CH3PCl3 in No. 8 | r2SCAN+D4 | E_f -0.5 eV/atom
alpha-ThSi2-type lanthanum disilicide in No. 141, ISPIN = 1 | DFT-r2SCAN | G-modulus 42 GPa | Young's modulus 108 GPa
SiCCl2F6 in No. 4 | r2SCAN+rVV10 | calculated band gap 5.9 eV
LuPt2In in Imm2 | DFT-r2SCAN | K0 144 GPa
manganese(II) iodide in No. 58 | r2SCAN+U+rVV10 | largest altermagnetic splitting between spin-up and spin-down bands 0.39 eV | energy gain of the most stable altermagnetic configuration over the lowest non-altermagnetic one 8.7 meV per magnetic atom
CaIn2Te4 in I-42m | DFT-r2SCAN | magnetic moment 0.0 μB per atom
ThZrSb in No. 129 | r2SCAN+rVV10 | K0 103 GPa
Co3Ni3N2 in P321 | DFT-PBEsol | volume per atom 9 Å^3/atom